First-principles data

We ran PBE+D3 on a neutral Al interstitial in Al2SeS (R3m) (28-atom cell) and found that its total magnetic moment per cell is 0.966 Bohr magnetons and its largest local spin magnetic moment μ_spin is 0.127 Bohr magnetons.